{"compound": "rock-salt LaN", "space_group": "#225", "method": "derived from r²SCAN and from the RPA on formation and cohesion (on PBE's orbitals)", "formation-energy correction from the random phase approximation [eV per atom]": 0.17}
{"compound": "fluorite-type ScH2", "space_group": "#225", "method": "derived from PBEsol and from the RPA on formation and cohesion (on PBE's orbitals)", "formation-energy correction from the random phase approximation [eV per atom]": 0.08}
{"compound": "CaPdH2", "space_group": "#123", "method": "derived from r²SCAN and from the RPA on formation and cohesion (on PBE's orbitals)", "formation-energy correction from the random phase approximation [eV per atom]": 0.10}
{"compound": "NbIr3", "space_group": "#221", "method": "derived from r²SCAN and from the RPA on formation and cohesion (on PBE's orbitals)", "formation-energy correction from the random phase approximation [eV per atom]": 0.02}